formula  system  theory  remark  result
α-cristobalite SiO2(101) with a surface Cl concentration of 4.9 × 10¹⁴ atoms/cm²  etch step (*O)SiCl3 + Cl2(g) → *OCl + SiCl4(g) (Cl2 breaking the last Si-O back bond; once the site has reacted with 2 HCl), 1.63 nm² surface cell  transition-state theory on r2SCAN+rVV10  this method missed its lab check on barriers; a lower path may exist  log10 of the forward rate per vacant site (s⁻¹) from the gas at a reactant partial pressure of 1 Torr and 25 °C -39.9; log10 of the forward rate per vacant site (s⁻¹) from the gas at a reactant partial pressure of 1 Torr and 250 °C -21.8; log10 of the forward rate per vacant site (s⁻¹) from the gas at a reactant partial pressure of 1 Torr and 600 °C -12.1; log₁₀ of the surface reaction rate constant k (s⁻¹) from the adsorbed state at 25 °C -34.5; log₁₀ of the surface reaction rate constant k (s⁻¹) from the adsorbed state at 250 °C -14.9; log₁₀ of the surface reaction rate constant k (s⁻¹) from the adsorbed state at 600 °C -4.4
GaN(10-10) with each surface Ga terminated by one F and each surface N by one H  etch step *NH + HI(g) → I (on 1 Ga) + *NH-H (HI splitting its H-I bond), 0.99 nm² surface cell  transition-state theory on rev-vdW-DF2//r2SCAN+rVV10  not checked against measurements  log10 of the forward rate per vacant site (s⁻¹) from the gas at a reactant partial pressure of 1 Torr and 25 °C -23.5; log10 of the forward rate per vacant site (s⁻¹) from the gas at a reactant partial pressure of 1 Torr and 250 °C -12.5; log10 of the forward rate per vacant site (s⁻¹) from the gas at a reactant partial pressure of 1 Torr and 600 °C -6.4; log₁₀ of the surface reaction rate constant k (s⁻¹) from the adsorbed state at 25 °C -20.4; log₁₀ of the surface reaction rate constant k (s⁻¹) from the adsorbed state at 250 °C -6.6; log₁₀ of the surface reaction rate constant k (s⁻¹) from the adsorbed state at 600 °C 0.7
otherwise H-terminated 4H-SiC(0001) with bilayer steps  reaction H(g) + SiH2Cl* → SiH2* + HCl(g) (abstraction by a radical) at a surface C atom at a step's edge, C-H at a neighbouring site, 2.62 nm² periodic surface cell  transition-state theory on RPBE//r2SCAN+rVV10  r2SCAN+rVV10 missed its lab check on barriers  log10 of the rate in s⁻¹ per unoccupied site for gas-phase reactant at 1 Torr crossing the barrier at 1100 °C 4.3; log10 of the rate in s⁻¹ per unoccupied site for gas-phase reactant at 1 Torr crossing the barrier at 1350 °C 4.5; log10 of the rate in s⁻¹ per unoccupied site for gas-phase reactant at 1 Torr crossing the barrier at 1600 °C 4.7
otherwise bare InN(10-10)  reaction H2(g) + C2H5* → H* + C2H6(g) (exchange with a surface group; the molecule's H atom bonds to the surface group's C atom, and the rest of the molecule stays on the surface) at a surface In atom, N-H at a neighbouring site, 1.61 nm² periodic surface cell  transition-state theory on RPBE//r2SCAN+rVV10  not checked against measurements  log10 of the rate in s⁻¹ per unoccupied site for gas-phase reactant at 1 Torr crossing the barrier at 400 °C -4.8; log10 of the rate in s⁻¹ per unoccupied site for gas-phase reactant at 1 Torr crossing the barrier at 550 °C -3.2; log10 of the rate in s⁻¹ per unoccupied site for gas-phase reactant at 1 Torr crossing the barrier at 700 °C -2.1
hydrogen-terminated Si(111) surface  reaction SnH4(g) + H* → SnH3* + H2(g) (exchange with a surface group; the molecule's Sn atom gives one of its own H atoms to the leaving group, and takes the surface's) at a surface Si atom, 1.15 nm² supercell  transition-state theory on HSE06-D3(BJ)//r2SCAN+rVV10  not checked against measurements  log10 of the gas-surface reaction rate per available site (s⁻¹) at a reactant partial pressure of 1 Torr and 400 °C -9.0; log10 of the gas-surface reaction rate per available site (s⁻¹) at a reactant partial pressure of 1 Torr and 600 °C -5.7; log10 of the gas-surface reaction rate per available site (s⁻¹) at a reactant partial pressure of 1 Torr and 800 °C -3.6; log10 of the gas-surface reaction rate per available site (s⁻¹) at a reactant partial pressure of 1 Torr and 1000 °C -2.1; log10 k for the surface reaction of the adsorbed reactant (k in s⁻¹, 400 °C) -2.0; log10 k for the surface reaction of the adsorbed reactant (k in s⁻¹, 600 °C) 1.5
β2(2×4) GaAs (001) slab with an otherwise bare surface  reaction AsH3(g) + Cl* → AsH2* + HCl(g) (exchange with a surface group; the molecule's H atom bonds to the surface group's Cl atom, and the rest of the molecule stays on the surface) at a surface Ga atom at the trench's edge, As-H at a neighbouring site, 2.55 nm² periodic surface cell  transition-state theory on HSE06-D3(BJ)//r2SCAN+rVV10  not checked against measurements  log10 of the rate in s⁻¹ per unoccupied site for gas-phase reactant at 1 Torr crossing the barrier at 400 °C -4.8; log10 of the rate in s⁻¹ per unoccupied site for gas-phase reactant at 1 Torr crossing the barrier at 550 °C -3.3; log10 of the rate in s⁻¹ per unoccupied site for gas-phase reactant at 1 Torr crossing the barrier at 700 °C -2.2; log10 k (s⁻¹) for barrier crossing from the adsorbed state, 400 °C -0.9; log10 k (s⁻¹) for barrier crossing from the adsorbed state, 550 °C 1.7; log10 k (s⁻¹) for barrier crossing from the adsorbed state, 700 °C 3.4
bare monoclinic HfO2(-111)  reaction H2 → H* + H* (dissociative adsorption), 1.31 nm² cell  transition-state theory on HSE06-D3(BJ)//r2SCAN+rVV10  r2SCAN+rVV10 missed its lab check on barriers  log10 of the gas-surface reaction rate per available site (s⁻¹) at a reactant partial pressure of 1 Torr and 100 °C -3.9; log10 of the gas-surface reaction rate per available site (s⁻¹) at a reactant partial pressure of 1 Torr and 200 °C -2.4; log10 of the gas-surface reaction rate per available site (s⁻¹) at a reactant partial pressure of 1 Torr and 300 °C -1.4; log10 of the gas-surface reaction rate per available site (s⁻¹) at a reactant partial pressure of 1 Torr and 400 °C -0.7; log10 k for the surface reaction of the adsorbed reactant (k in s⁻¹, 100 °C) 2.3
(0001) surface of β-Si3N4 terminated by NH2 (6.0 nm⁻²) and NH (6.0 nm⁻²)  etch step (*N)2(*NH)Si(CH3) + HF(g) → (*N)2(*NH)SiF + CH4(g) (HF replacing CH3), 1.50 nm² surface cell  transition-state theory on RPBE//r2SCAN+rVV10  r2SCAN+rVV10 missed its lab check on barriers; a higher saddle may lie on the way  log10 of the forward rate per vacant site (s⁻¹) from the gas at a reactant partial pressure of 1 Torr and 250 °C -12.9; log10 of the forward rate per vacant site (s⁻¹) from the gas at a reactant partial pressure of 1 Torr and 600 °C -6.4; log₁₀ of the surface reaction rate constant k (s⁻¹) from the adsorbed state at 25 °C -22.9; log₁₀ of the surface reaction rate constant k (s⁻¹) from the adsorbed state at 250 °C -7.3; log₁₀ of the surface reaction rate constant k (s⁻¹) from the adsorbed state at 600 °C 1.0
fluorinated bixbyite In2O3(111) with 3.4 F/nm²  ligand transfer F* + Zn(CH3)2 → CH3* + ZnF(CH3), which hands CH3 to a top In atom (originally bonded to 3 O and 3 F), 1.78 nm² surface cell  transition-state theory on r2SCAN+rVV10  this method missed its lab check on barriers; a higher saddle may lie on the way; the barrier may be largely the molecule's release from another site; the products lie above the transition state  base-10 logarithm of the forward rate per unoccupied site in s⁻¹, from the gas at 1 Torr, 150 °C -2.0; base-10 logarithm of the forward rate per unoccupied site in s⁻¹, from the gas at 1 Torr, 250 °C -1.4; base-10 logarithm of the forward rate per unoccupied site in s⁻¹, from the gas at 1 Torr, 350 °C -1.0
Ge(110), with one H on each top Ge atom  etch step (*Ge)(*GeH)2GeH + HCl(g) → (*GeH)2GeHCl + *GeH (HCl breaking the Ge-Ge back bond), 1.36 nm² cell  transition-state theory on RPBE//r2SCAN+rVV10  r2SCAN+rVV10 missed its lab check on barriers  log10 of the forward rate per vacant site (s⁻¹) from the gas at a reactant partial pressure of 1 Torr and 25 °C -32.9; log10 of the forward rate per vacant site (s⁻¹) from the gas at a reactant partial pressure of 1 Torr and 250 °C -17.3; log10 of the forward rate per vacant site (s⁻¹) from the gas at a reactant partial pressure of 1 Torr and 600 °C -8.9
α-AlF3(01-12) carrying one AlF3 adspecies  ligand transfer F* + CCl4 → Cl* + CFCl3, which hands Cl to the added Al atom (originally bonded to 5 F), 1.92 nm² surface cell  transition-state theory on RPBE//r2SCAN+rVV10  r2SCAN+rVV10 missed its lab check on barriers; a higher saddle may lie on the way; the barrier may be largely the molecule's release from another site; the products lie above the transition state  base-10 logarithm of the forward rate per unoccupied site in s⁻¹, from the gas at 1 Torr, 150 °C -12.7; base-10 logarithm of the forward rate per unoccupied site in s⁻¹, from the gas at 1 Torr, 250 °C -9.9; base-10 logarithm of the forward rate per unoccupied site in s⁻¹, from the gas at 1 Torr, 350 °C -7.9
hydroxylated α-Al2O3(0001), with 15.3 bridging OH per nm²  reaction O-H* + ZnMe2 → O-ZnMe* + CH4 (first ligand exchange), 1.37 nm² cell  transition-state theory on rev-vdW-DF2//r2SCAN+rVV10  r2SCAN+rVV10 missed its lab check on barriers  log10 of the gas-surface reaction rate per available site (s⁻¹) at a reactant partial pressure of 1 Torr and 100 °C -0.9; log10 of the gas-surface reaction rate per available site (s⁻¹) at a reactant partial pressure of 1 Torr and 200 °C -0.4; log10 of the gas-surface reaction rate per available site (s⁻¹) at a reactant partial pressure of 1 Torr and 300 °C 0.0; log10 of the gas-surface reaction rate per available site (s⁻¹) at a reactant partial pressure of 1 Torr and 400 °C 0.2; log10 k for the surface reaction of the adsorbed reactant (k in s⁻¹, 100 °C) 4.2; log10 k for the surface reaction of the adsorbed reactant (k in s⁻¹, 200 °C) 6.1
bare In0.5Ga0.5As(110)  etch step *GaBr2 + HBr(g) → *GaBr2-Br + H (on 1 As), where Br is shared with In (HBr splitting its H-Br bond; once the site has reacted with 2 HBr), 1.46 nm² cell  transition-state theory on rev-vdW-DF2//r2SCAN+rVV10  not checked against measurements; the alloy is an ordered stand-in; the molecule first splits at other atoms  log10 of the forward rate per vacant site (s⁻¹) from the gas at a reactant partial pressure of 1 Torr and 600 °C 4.1; decimal logarithm of the rate constant for barrier crossing from an intermediate, k in s⁻¹, 25 °C -2.8; decimal logarithm of the rate constant for barrier crossing from an intermediate, k in s⁻¹, 250 °C 3.9; decimal logarithm of the rate constant for barrier crossing from an intermediate, k in s⁻¹, 600 °C 7.4
NH2/OH/NH-terminated a-Si2N2O (1.7, 3.4 and 3.4 groups/nm², respectively)  etch step (*N)(*O)2Si(OH) + H2O(g) → (*O)2Si(OH)2 + *NH (H2O breaking the Si-N back bond, with a neighbouring group of the surface as the proton's relay), at the silicon atom originally bound to oxygen at 1.62, 1.63 and 1.63 Å and to nitrogen at 1.71 Å, with the 1.71 Å bond being cleaved, 1.18 nm² slab model  transition-state theory on rev-vdW-DF2//r2SCAN+rVV10  r2SCAN+rVV10 missed its lab check on barriers; a higher saddle may lie on the way; a lower path may exist; its edge-sharing tetrahedra may be unusually reactive; one patch of a glass that a learned potential made; one site of one small amorphous model; the surface is metastable, as it has a lower form  log10 of the forward rate per vacant site (s⁻¹) from the gas at a reactant partial pressure of 1 Torr and 250 °C -1.7; log10 of the forward rate per vacant site (s⁻¹) from the gas at a reactant partial pressure of 1 Torr and 600 °C -0.6; log₁₀ of the surface reaction rate constant k (s⁻¹) from the adsorbed state at 25 °C -6.9; log₁₀ of the surface reaction rate constant k (s⁻¹) from the adsorbed state at 250 °C 1.3; log₁₀ of the surface reaction rate constant k (s⁻¹) from the adsorbed state at 600 °C 5.6
clean InP(001)-2×4 with mixed dimers  reaction NH3(g) → NH2* + H* (dissociative adsorption; NH2 goes to the In atom and H to the P atom) at the two atoms of one dimer (bare In and bare P), 2.77 nm² cell  transition-state theory on rev-vdW-DF2//r2SCAN+rVV10  r2SCAN+rVV10 missed its lab check on barriers  log10 of the gas-surface reaction rate per available site (s⁻¹) at a reactant partial pressure of 1 Torr and 400 °C -1.1; log10 of the gas-surface reaction rate per available site (s⁻¹) at a reactant partial pressure of 1 Torr and 550 °C -0.4; log10 of the gas-surface reaction rate per available site (s⁻¹) at a reactant partial pressure of 1 Torr and 700 °C 0.2; log10 k for the surface reaction of the adsorbed reactant (k in s⁻¹, 400 °C) 3.1; log10 k for the surface reaction of the adsorbed reactant (k in s⁻¹, 550 °C) 4.7; log10 k for the surface reaction of the adsorbed reactant (k in s⁻¹, 700 °C) 5.8
Si0.5Ge0.5(100)-(2×1), with one H on each dimer atom  etch step Cl2(g) → Cl (on the site's neighbour Ge) + Cl (on the site's own Si), with the surface's Si-Ge parted (the first reaction of Cl2 near the Si-Si back bond of (*Ge)(*GeH)(*Si)SiH), at a site with one Si that starts bonded to H at 1.49, Si at 2.36, Ge at 2.40 and Ge at 2.45 Å, 1.22 nm² cell  transition-state theory on RPBE//r2SCAN+rVV10  r2SCAN+rVV10 missed its lab check on barriers; another bond may react more easily; one random arrangement of the alloy  log10 of the forward rate per vacant site (s⁻¹) from the gas at a reactant partial pressure of 1 Torr and 25 °C -5.3; log10 of the forward rate per vacant site (s⁻¹) from the gas at a reactant partial pressure of 1 Torr and 250 °C -1.7; log10 of the forward rate per vacant site (s⁻¹) from the gas at a reactant partial pressure of 1 Torr and 600 °C 0.3
fully H-terminated diamond(111) surface (one H atop every outermost C)  reaction C-H* + ZnEt2 → C-ZnEt* + C2H6 (ligand exchange on a hydrogen-ended surface), 0.88 nm² surface cell  transition-state theory on ωB97M-V//r2SCAN+rVV10  not checked against measurements  log10 of the rate in s⁻¹ per unoccupied site for gas-phase reactant at 1 Torr crossing the barrier at 100 °C -30.8; log10 of the rate in s⁻¹ per unoccupied site for gas-phase reactant at 1 Torr crossing the barrier at 200 °C -24.2; log10 of the rate in s⁻¹ per unoccupied site for gas-phase reactant at 1 Torr crossing the barrier at 300 °C -19.8; log10 of the rate in s⁻¹ per unoccupied site for gas-phase reactant at 1 Torr crossing the barrier at 400 °C -16.7; log10 k (s⁻¹) for barrier crossing from the adsorbed state, 100 °C -25.8; log10 k (s⁻¹) for barrier crossing from the adsorbed state, 200 °C -17.7
hydroxylated wurtzite ZnO(0001), with 5.6 bridging OH per nm²  reaction O-SnI3* + H2O → O-SnI2(OH)* + HI (co-reactant's ligand exchange; following O-H* + SnI4 → O-SnI3* + HI; the grafted Sn is bonded to two O of the surface; one surface proton has also moved), 1.08 nm² cell  transition-state theory on ωB97M-V//r2SCAN+rVV10  r2SCAN+rVV10 missed its lab check on barriers; other bonds change too; the barrier may be largely the molecule's release from another site; the polar slab has an unscreened field; the saddle may be that of another motion  log10 of the rate in s⁻¹ per unoccupied site for gas-phase reactant at 1 Torr crossing the barrier at 300 °C -11.1; log10 of the rate in s⁻¹ per unoccupied site for gas-phase reactant at 1 Torr crossing the barrier at 400 °C -9.1; log10 k (s⁻¹) for barrier crossing from the adsorbed state, 100 °C -23.7; log10 k (s⁻¹) for barrier crossing from the adsorbed state, 200 °C -15.9; log10 k (s⁻¹) for barrier crossing from the adsorbed state, 300 °C -10.7; log10 k (s⁻¹) for barrier crossing from the adsorbed state, 400 °C -7.1
hydroxyl-terminated hexagonal La2O3(0001) with a surface OH density of 10.0 nm⁻²  reaction O-Ta(NMe2)4* + H2O → O-Ta(NMe2)3(OH)* + HNMe2 (co-reactant's ligand exchange; following O-H* + Ta(NMe2)5 → O-Ta(NMe2)4* + HNMe2; the grafted Ta is bonded to one O of the surface), 1.20 nm² surface cell  transition-state theory on ωB97M-V//r2SCAN+rVV10  r2SCAN+rVV10 missed its lab check on barriers; a higher saddle may lie on the way; the barrier may be largely the molecule's release from another site  log10 of the rate in s⁻¹ per unoccupied site for gas-phase reactant at 1 Torr crossing the barrier at 100 °C 1.8; log10 of the rate in s⁻¹ per unoccupied site for gas-phase reactant at 1 Torr crossing the barrier at 200 °C 1.9; log10 of the rate in s⁻¹ per unoccupied site for gas-phase reactant at 1 Torr crossing the barrier at 300 °C 2.0; log10 of the rate in s⁻¹ per unoccupied site for gas-phase reactant at 1 Torr crossing the barrier at 400 °C 2.0; log10 k (s⁻¹) for barrier crossing from the adsorbed state, 100 °C 2.4; log10 k (s⁻¹) for barrier crossing from the adsorbed state, 200 °C 4.7
fluorinated β-Ga2O3(010) with 11.6 F/nm²  ligand transfer F* + SiH4 → H* + SiH3F, which hands H to a top Ga atom (originally bonded to 3 F and 2 O), 1.37 nm² surface cell  transition-state theory on ωB97M-V//r2SCAN+rVV10  r2SCAN+rVV10 missed its lab check on barriers; the surface is metastable, as it has a lower form  base-10 logarithm of the forward rate per unoccupied site in s⁻¹, from the gas at 1 Torr, 150 °C 2.7; base-10 logarithm of the forward rate per unoccupied site in s⁻¹, from the gas at 1 Torr, 250 °C 2.7; base-10 logarithm of the forward rate per unoccupied site in s⁻¹, from the gas at 1 Torr, 350 °C 2.8; log10 k (k in s⁻¹) at 150 °C, starting from the adsorbed state 6.4; log10 k (k in s⁻¹) at 250 °C, starting from the adsorbed state 7.6; log10 k (k in s⁻¹) at 350 °C, starting from the adsorbed state 8.4
bare zinc-blende ZnS(110)  etch step HCl(g) → Cl (on 1 Zn) + H (on 1 S), with the surface's Zn-S parted (HCl splitting its H-Cl bond, starting over Zn and S), 1.22 nm² surface cell  transition-state theory on r2SCAN+rVV10  not checked against measurements; a lower path may exist  log10 of the forward rate per vacant site (s⁻¹) from the gas at a reactant partial pressure of 1 Torr and 25 °C 2.8; log10 of the forward rate per vacant site (s⁻¹) from the gas at a reactant partial pressure of 1 Torr and 250 °C 2.8; log10 of the forward rate per vacant site (s⁻¹) from the gas at a reactant partial pressure of 1 Torr and 600 °C 2.9; log₁₀ of the surface reaction rate constant k (s⁻¹) from the adsorbed state at 25 °C 3.2; log₁₀ of the surface reaction rate constant k (s⁻¹) from the adsorbed state at 250 °C 7.4; log₁₀ of the surface reaction rate constant k (s⁻¹) from the adsorbed state at 600 °C 9.6
clean RuAl(110) slab  etch step CH3Cl(g) → CH3 (on 1 Al and 2 Ru) + Cl (on 2 Ru) (CH3Cl breaking its C-Cl bond), 1.00 nm² surface cell  transition-state theory on RPBE//r2SCAN+rVV10  not checked against measurements; its electronic state is in doubt; r2SCAN+rVV10's magnetism here may be an artefact  base-10 logarithm of the forward rate per unoccupied site in s⁻¹, from the gas at 1 Torr, 250 °C -2.7; base-10 logarithm of the forward rate per unoccupied site in s⁻¹, from the gas at 1 Torr, 600 °C 0.1
(10-14) facet of MgCl2  ligand transfer Cl* + CH3COOH → CH3COO* + HCl, which hands CH3COO to a top Mg atom (originally bonded to 5 Cl), 1.56 nm² surface cell  transition-state theory on r2SCAN+rVV10  this method missed its lab check on barriers; the products lie above the transition state  base-10 logarithm of the forward rate per unoccupied site in s⁻¹, from the gas at 1 Torr, 250 °C 4.7; base-10 logarithm of the forward rate per unoccupied site in s⁻¹, from the gas at 1 Torr, 350 °C 4.1; log10 k (k in s⁻¹) at 150 °C, starting from the adsorbed state 4.4; log10 k (k in s⁻¹) at 250 °C, starting from the adsorbed state 6.0; log10 k (k in s⁻¹) at 350 °C, starting from the adsorbed state 7.1
clean (110) surface of InAs  reaction CBr4(g) → CBr3* + Br* (dissociative adsorption; CBr3 goes to the In atom and Br to the As atom) at two bonded surface atoms (bare In and bare As), 1.57 nm² surface cell  transition-state theory on HSE06-D3(BJ)//r2SCAN+rVV10  r2SCAN+rVV10 missed its lab check on barriers; its electronic state is in doubt; other bonds change too; the saddle may be that of another motion  log10 of the rate in s⁻¹ per unoccupied site for gas-phase reactant at 1 Torr crossing the barrier at 400 °C 2.6; log10 of the rate in s⁻¹ per unoccupied site for gas-phase reactant at 1 Torr crossing the barrier at 550 °C 2.5; log10 of the rate in s⁻¹ per unoccupied site for gas-phase reactant at 1 Torr crossing the barrier at 700 °C 2.5